DFT results

formula  symmetry  method  result
YAuIn2  I4/mmm  r²SCAN  density ρ 9.31 g/cm3; E<sub>hull</sub> (compound itself excluded from the hull) 34 meV/atom; cohesive energy 3.73 eV per atom; DOS at the Fermi level 0.33 per eV per atom
InGeO<sub>3</sub>  #12  r²SCAN  density ρ 5.86 g/cm3; E<sub>hull</sub> (compound itself excluded from the hull) 5 meV/atom; cohesive energy 4.68 eV per atom